Relaxed structures from a DFT study of a free-standing (0001) film of 4 cation layers cut from wurtzite (P63mc) GaN; 2×2 cell, with 3 × (OH⁻ added on the positive face and H⁺ added on the negative face) per 35 Å² cell

They can include metastable forms, forms that only their symmetry keeps from distorting, and reference structures, such as a clean host or a free molecule. Many lattices were held, and may come from another functional. Learned potentials proposed many of the starting structures, and made any amorphous part.

A film (16 Ga, 6 H, 16 N and 3 O atoms), relaxed in r2SCAN+rVV10:
41
Lattice="6.3693 0 0 3.1847 5.516 0 0 0 25.8" pbc="T T F"
H 6.376 1.843 7.018
H 4.789 4.585 7.023
H 7.938 4.58 7.004
N 3.175 1.828 7.972
N 6.366 1.825 8.039
N 4.77 4.588 8.043
N 7.958 4.59 8.024
Ga 1.654 0.948 8.63
Ga 4.704 0.947 8.612
Ga 3.173 3.591 8.613
Ga 6.37 3.668 8.661
N 1.581 0.903 10.591
N 4.775 0.906 10.568
N 3.165 3.675 10.57
N 6.374 3.668 10.58
Ga 3.187 1.834 11.217
Ga 6.353 1.82 11.23
Ga 4.76 4.57 11.214
Ga 7.965 4.604 11.251
N 4.77 4.539 13.143
N 3.188 1.839 13.172
N 6.351 1.831 13.17
N 7.958 4.619 13.21
Ga 1.587 0.874 13.711
Ga 6.373 3.667 13.83
Ga 4.767 0.944 13.892
Ga 3.17 3.672 13.852
N 1.585 0.8 15.59
N 3.148 3.678 15.822
N 6.407 3.662 15.774
N 4.766 1.009 15.918
Ga 3.013 1.837 16.39
Ga 6.522 1.838 16.375
Ga 4.792 4.544 16.399
Ga 7.949 4.643 16.503
O 1.577 2.031 17.838
O 4.875 4.835 18.208
H 1.576 1.139 18.275
O 7.742 4.913 18.295
H 5.808 4.757 18.489
H 8.041 4.146 18.796
